When Cs incorporated on the Rb sublattice in orthorhombic CoRb₂S₂ [Ibam] (1-in-12 replacement) is calculated with mTASK (remark: not the ground state; doubtful: the run may have ended in a false, metastable or unconverged electronic or spin state), the net spin moment of the cell is 17.9 μB and the largest spin moment on one atom is 2.612 μB.

We ran PET-OMAD-S (machine-learned potential) on tetragonal NbHf₄C₂N₃ [I4mm] and found that its bulk modulus is 255 GPa.